{"compound": "clean (111) surface of copper", "system": "O atom (in CH3O; bonded to C, and to 3 Cu of the surface) of reacted Ge(OMe)4 (split into C3H9GeO3 (on Cu) and CH3O (on Cu)), adsorbate coverage of 1.14 per nm²", "method": "PBEsol ΔSCF on r²SCAN+rVV10 geometries", "remark": "its lab check passed, but had no case like this; other products may be lower", "oxygen 1s electron binding energy below the Fermi level after calibration against a single experimental peak [eV]": 531.11}
{"compound": "c-In2O3", "system": "defect pair of aluminum substituting for indium and the hydrogen interstitial, charge +1, on the In site with 6 O at 2.18 Å, atom: O with 1 H at 0.98 Å, 1 Al at 2.05 Å, 3 In at 2.29 to 2.62 Å and 1 O at 2.59 Å, 1.0 Å from the defect", "method": "r²SCAN ΔSCF", "remark": "such values missed their lab check", "O 1s binding energy shift with respect to the pristine bulk [eV]": 2.20, "initial-state contribution to the O 1s core-level shift relative to the perfect crystal [eV]": 1.38, "ΔE_B(O 1s) due to final-state effects (vs. the pristine host) [eV]": 0.82}